Calculated properties

## TaN (P-6m2), WC-type structure, in tension along [0001], other stresses relaxed
r²SCAN results
Ta-N bond length (most elongated bond of this type) under a tensile strain of 12.5%: 2.329 angstrom
Ta-N bond length (most elongated bond of this type) under a tensile strain of 15%: 2.352 angstrom